crystal, space group, method, remark, formation energy from the elements [eV atom⁻¹]
NbRe2, I4/mmm, rev-vdW-DF2, -, 0.00
KNaTe, P4/nmm, LDA, doubtful: it includes the strain energy of another functional's geometry, -1.01
HfNbCN, P3m1, SevenNet-l3i5 (machine-learned potential), -, -1.11
BiH3, Pm-3m, MS2, doubtful: it includes the strain energy of another functional's geometry, 0.49
Hf2MgB6, R-3m, PBE, -, -0.66
Zr2RuB, P6_3/mmc, PET-MAD-S 1.6 (machine-learned potential), -, -0.30
W7Ta, P-4m2, PBE, -, 0.06
TaSiB2, R-3m, PBE, doubtful: it includes the strain energy of another functional's geometry, 0.33